HSE06 run on CsF₃In (R3̄, no. 148), bromine on the fluorine site, 1 in every 18 substituted finished: calculated largest energy gap near the Fermi level = 3.865 eV, calculated energy gap between occupied and unoccupied states = 3.865 eV
PBEsol run on MgO₈Zn₇ (C2/m, no. 12), aluminum on the zinc site (site 1 of 4), 1 in every 21 substituted (remark: doubtful) finished: substitution energy = -2.42 eV
HSE06 run on Cl₆InNiRb (P312, no. 149), (112̄0) surface plane, t_film = 6.3 Å finished: average nearest-neighbor distance = 2.430 Å, slab thickness between the outermost nuclei = 6.414 Å, shortest interatomic distance = 2.209 Å
MACE-MPA-0 (machine-learned potential) run on BeHgS₄Zn₂ (R3m, no. 160) finished: Voigt–Reuss–Hill shear modulus = 27.15 GPa, aggregate Young's modulus Y (VRH) = 71.48 GPa, elastic constant C11 = 100.4 GPa, elastic constant C12 = 43.00 GPa, elastic constant C13 = 40.96 GPa, elastic constant C33 = 137.0 GPa
PBEsol run on ZrNbRu2 (Fm-3m), neutral Ru-on-Nb antisite, 32-atom cell finished: electronic DOS in a window of about ±0.4 eV centered on the Fermi energy = 0.793 states/eV per atom
SCAN run on S₃Ti (P2₁/m, no. 11), bismuth on the sulfur site (site 2 of 3), 1 in every 24 substituted finished: total spin moment m_s of the cell = 1.083 Bohr magnetons, maximum site-projected spin moment = 0.254 Bohr magnetons
PBEsol run on Al₂CuNi (Fm3̄m, no. 225), lithium on the copper site, 1 in every 8 substituted finished: electronic DOS in a window of about ±0.4 eV centered on the Fermi energy = 0.235 states/eV per atom
r2SCAN run on GaMnPd₂, (100)-oriented film, ~8 Å thick ({110} of the parent tetragonal lattice), outermost Ga replaced by In (remark: doubtful) finished: spin polarisation near the Fermi level = -10.28 %